Calculated properties

GGA-PBE predicts that As3B2Cs2O16PZn2 (No. 1) (remark: doubtful: it includes the strain energy of another functional's geometry) has a CsZnBP2O8–CsZnBAs2O8 mixing energy (P-1 endmembers as reference) of 1.393 meV per atom.

LDA predicts that AsBCsO8PZn (No. 1) has a CsZnBP2O8–CsZnBAs2O8 mixing energy (P-1 endmembers as reference) of 3.557 meV per atom.